Q: What does PBEsol give for MgHg3TeSe3 (Cm, monoclinic)?
A: The a-axis lattice constant is 16.18 Å, the lattice parameter b is 4.392 Å, the unit-cell edge length c is 7.573 Å, the density ρ is 6.915 g/cm³, the ⟨dNN⟩ is 2.650 Å and the angle between the a and c axes of the conventional cell is 117.9 °.